| Compound | Space group | Theory | CIE 1976 lightness | a* coordinate in CIELAB color space | b* coordinate in CIELAB colour space | Colour coordinate C* (CIELAB) |
|---|---|---|---|---|---|---|
| Ti6RuAs2 | P-62m | r2SCAN | 78 | 4 | 5 | 7 |
| AlTi | No. 141 | r2SCAN | 79 | -3 | 3 | 5 |
| Mn₆CaP₄ | No. 187 | r2SCAN | 73 | -1 | 4 | 4 |
| Al₃Ag₄MgY₂ | No. 115 | r2SCAN | 76 | 12 | 9 | 15 |
| Al₂Cu₃Pt₄ | No. 164 | r2SCAN | 81 | 2 | 7 | 7 |
| LaAuZn | Pnma | r2SCAN | 82 | 1 | 9 | 9 |
| NbNi2Ir | Cmcm | r2SCAN | 83 | 1 | -1 | 2 |
| Ni₄V₅P₄ | No. 87 | r2SCAN | 77 | 3 | 3 | 4 |
| BiAu₅ | No. 65 | r2SCAN | 88 | -1 | 8 | 9 |
| Mo₂WNb | No. 123 | r2SCAN | 80 | 2 | -1 | 2 |
| TaHS | No. 164 | r²SCAN+rVV10 | 67 | 1 | -2 | 2 |
| AlZnPt₂Ni₂Ti₂ | No. 115 | r2SCAN | 75 | 2 | 0.00 | 2 |
| BaSbF | P21/m | r²SCAN+rVV10 | 75 | 2 | 4 | 5 |
| Zr₆O | No. 163 | r2SCAN | 81 | 0.00 | 1 | 1 |
| PdIrV₆ | No. 200 | r2SCAN | 85 | 0.00 | 4 | 4 |
| BiRh₂La | No. 62 | r2SCAN | 75 | 6 | 5 | 8 |
| Co₂MgY₂ | No. 127 | r2SCAN | 80 | 0.00 | -3 | 3 |
| ZnPt₂Mg₄ | No. 166 | r2SCAN | 86 | 2 | 9 | 9 |
| Zn₉Rh₂Sr₃ | No. 71 | r2SCAN | 83 | -1 | 9 | 9 |
| Cu₄PtCa₂Ge₃ | No. 115 | r2SCAN | 82 | 2 | 12 | 12 |
| ScRu2Al10 | Cmcm | r2SCAN | 80 | 0.00 | 2 | 2 |
| Mg3Pd2Ag3 | P-62m | r2SCAN | 88 | 6 | 13 | 14 |
| Y₂C | No. 164 | r²SCAN+rVV10 | 63 | -4 | 2 | 4 |
| Au4Sb | Imma | r2SCAN | 84 | -2 | 2 | 3 |